Computed values

Within r2SCAN+rVV10, the v_Te[0] defect in Sr₅Ge₂Te₂ (space group Cmce) (Te-rich chemical potentials) is found to have a formation energy of 4.6 eV.